We ran HSE06 on a Ti_Hf center (site 1 of 3) in Hf₅C₄N in C2/m, #12 (sublattice concentration 1/15) and found that its substitutional energy is 0.57 eV.
When an Al_Sn center (6-fold site) in Ni₃Sn₂ intermetallic in C2/m, #12 (sublattice concentration 1/12) is calculated with GGA-PBEsol, the substitutional energy is -0.45 eV.
We ran PET-MAD-S 1.6 (machine-learned potential) on a Br_S center (site 3 of 8) in NbSn₃S₈ (niobium tin sulfide) in P3m1, #156 (sublattice concentration 1/24) (remark: doubtful: it includes the strain energy of another functional's geometry) and found that its substitutional energy is -0.13 eV.
When a Fe_Pt center in Cu3Au-type Pt₃Ti (sublattice concentration 1/24) is calculated with r²SCAN, the substitutional energy is 0.71 eV.
We ran GGA-PBEsol on a Cr_Hf center in HfSe₃ (hafnium selenide) in P2₁/m, #11 (sublattice concentration 1/8) (remark: doubtful: it includes the strain energy of another functional's geometry) and found that its substitutional energy is 3.54 eV.
When a N_O center (site 11 of 14) in La₂Si₂O₇ in P1, #1 (sublattice concentration 1/28) is calculated with HSE06, the substitutional energy is 5.58 eV.
We ran HSE06 on a Ru_Zr center in CdI2-type ZrTe₂ (sublattice concentration 1/9) (remark: doubtful: it includes the strain energy of another functional's geometry) and found that its substitutional energy is 3.18 eV.
We ran HSE06 on a Re_Si center (site 2 of 3) in open-framework Si (Si24) (sublattice concentration 1/36) and found that its substitutional energy is 3.30 eV.
When a Br_Se center in α-InCuSe₂ (sublattice concentration 1/16) is calculated with r²SCAN, the substitutional energy is 0.95 eV.
We ran r²SCAN on a Si_P center (next to 1 Nb and 5 Ta) in TaNbP₂ (tantalum niobium phosphide) in Pc, #7 (sublattice concentration 1/16) and found that its substitutional energy is 1.76 eV.
When Ag substituting for Pt in FePtCu2 in I-4m2 (1 in 8) is calculated with MACE-MPA-0 (machine-learned potential), the substitutional energy is 1.39 eV.
We ran GGA-PBEsol on a Ru_Co center (next to 8 Si) in MoCo₃Si₅ (molybdenum cobalt silicide) in I-4m2, #119 (sublattice concentration 1/12) and found that its substitutional energy is 0.85 eV.
When a Ca_Ta center in TaPd intermetallic in P4/nmm, #129 (sublattice concentration 1/16) is calculated with r²SCAN, the substitutional energy is 1.14 eV.
We ran GGA-PBEsol on a Pb_Ge center (6-fold site) in EuCoGe₃ (europium cobalt germanide) in I4mm, #107 (sublattice concentration 1/15) and found that its substitutional energy is 1.23 eV.
We ran HSE06+D3(BJ) on a vanadium atom occupying a platinum lattice site (next to 5 S and 1 Se) in Pt₄S₃Se₃Te₂ in P1, #1 (sublattice concentration 1/8) (remark: doubtful: it includes the strain energy of another functional's geometry) and found that its substitutional energy is -1.83 eV.
When a C_O center in Ba₂PtInO₆ (barium platinum indium oxide) in Fm-3m, #225 (sublattice concentration 1/24) is calculated with HSE06 (remark: doubtful: it includes the strain energy of another functional's geometry), the substitutional energy is 4.43 eV.
When Hf substituting for Ti (site 3 of 3) in Ti5RhPd4 in P4/mmm (1 in 20) is calculated with r2SCAN+SOC (remark: doubtful: it includes the strain energy of another functional's geometry), the substitutional energy is 0.07 eV.
We ran HSE06+D3(BJ) on an As_S center in ZrSn₂S₆ (zirconium tin sulfide) in P-31m, #162 (sublattice concentration 1/18) (remark: doubtful: it includes the strain energy of another functional's geometry) and found that its substitutional energy is 2.38 eV.
When a Bi_Sn center (next to 2 Ag, 6 Cu and 4 Ni) in Ni₄AgCu₄Sn₃ intermetallic in Cm, #8 (sublattice concentration 1/9) is calculated with r²SCAN, the substitutional energy is 1.11 eV.
When Cd substituting for Ti in BaTiO3 in Amm2 (1 in 8) is calculated with r²SCAN, the substitutional energy is 9.86 eV.
When a Pb_Li center (site 1 of 2) in wurtz-kesterite SnZnLi₂Se₄ (sublattice concentration 1/8) is calculated with LDA (remark: doubtful: it includes the strain energy of another functional's geometry), the substitutional energy is 2.62 eV.
We ran r2SCAN+SOC on V substituting for Pd in Pd in Fm-3m (1 in 27) and found that its substitutional energy is -1.77 eV.
We ran r²SCAN on an As_O center (2-fold site) in InSeO₃F in P2₁/m, #11 (sublattice concentration 1/12) and found that its substitutional energy is 4.67 eV.
We ran LDA on a Si_P center in chalcopyrite CdGeP₂ in I-42d, #122 (sublattice concentration 1/16) (remark: doubtful: it includes the strain energy of another functional's geometry) and found that its substitutional energy is 1.44 eV.